With PBEsol, we obtain for NiPt2Y [P4/mmm] a bulk modulus of 177 GPa.
With BEEF-vdW, we obtain for Lu2ScInN [P4/mmm] (on the lattice of Y2ScInN) a bulk modulus of 75 GPa.
With r2SCAN, we obtain for InCoY [C2/m] a bulk modulus of 81 GPa.
With PET-OMat-S (machine-learned potential), we obtain for FePt5 [Cmmm] a bulk modulus of 175 GPa.
With PET-OMAD-S (machine-learned potential), we obtain for ordered In0.5Al0.5N [Pmc21] a bulk modulus of 161 GPa.
With PBEsol, we obtain for Co2MoHfSi4 [Pmmm] a bulk modulus of 187 GPa.
With PBEsol, we obtain for Fe3Si [Fm-3m] a bulk modulus of 229 GPa.
Calculations on MnCrV8 [C2/m] with MACE-MPA-0 (machine-learned potential) yield a bulk modulus of 208 GPa.
Calculations on Cs4AsI [Imma] with PET-MAD-S 1.6 (machine-learned potential) yield a bulk modulus of 8 GPa.
With MACE-MPA-0 (machine-learned potential), we obtain for NbCo3Al2 [P4/mmm] a bulk modulus of 189 GPa.
With rigid-ion Morse (force field), we obtain for ordered SrZr0.5Ti0.5O3 [P21/c] a bulk modulus of 160 GPa.
With PET-OMat-S (machine-learned potential), we obtain for NiMg2 [I4/mcm] a bulk modulus of 61 GPa.
Calculations on ordered Al2CS0.5Se0.5 [I-4] with PBEsol yield a bulk modulus of 111 GPa.
With PBEsol, we obtain for Ga3Y2 [Cmcm] a bulk modulus of 77 GPa.
With PET-MAD-S 1.6 (machine-learned potential), we obtain for ordered Al0.625Ga0.375P0.5As0.5 [Cm] a bulk modulus of 72 GPa.
Calculations on fluorite ZrO2 with PBEsol yield a bulk modulus of 254 GPa. Experimentally, ZrO2 (cubic, Fm-3m) has a bulk modulus of 239 GPa (film, nanostructure, nanocrystalline, 5-10 nm grains, stabilizer-free, derived from indentation, nanoindentation).